First-principles data

DFT (r2SCAN) run on Zr9Pb2Sn2C6 (zirconium lead tin carbide) in C2/m, #12, (100) face finished: work function = 4.82 eV
DFT (r2SCAN) run on CoFe5N6 (cobalt iron nitride) in C2, #5, (310) face finished: surface energy = 1.43 J/m2
DFT (r2SCAN) run on Ti2GeO6 in Cc, #9 finished: density = 3.66 g/cm³, cohesive energy = 6.10 eV/atom
r2SCAN+rVV10 run on intermetallic Ba7NiBi2 in Cmc21, #36 finished: volume = 44.9 Å³/atom